Calculated properties

formula & space group & case & method & result \\
\hline
wurtzite AlN & P63mc & Pt on Al's site, charge -1, spin 1, about Cs symmetry & r2SCAN on HSE06 geometries & net spin on all the Al atoms 0.10 electrons; net spin on all the N atoms 0.80 electrons; net spin on all the Pt atoms 1.09 electrons \\
wurtzite GaN & P63mc & Al on Ga's site next to Mn on Ga's site, charge +1, spin 3/2, about C1 symmetry & HSE06 & net spin on all the Al atoms 0.01 electrons; net spin on all the Ga atoms 0.09 electrons; net spin on all the Mn atoms 3.12 electrons; net spin on all the N atoms -0.23 electrons \\
corundum (Al$_{2}$O$_{3}$) & - & complex of Zr on the Al site and Mg on the Al site, charge -1, spin 1/2, about C1 symmetry & DD-PBE0 on HSE06 geometries & net spin on all the Al atoms 0.03 electrons; net spin on all the Mg atoms 0.00 electrons; net spin on all the O atoms 0.26 electrons; net spin on all the Zr atoms 0.71 electrons \\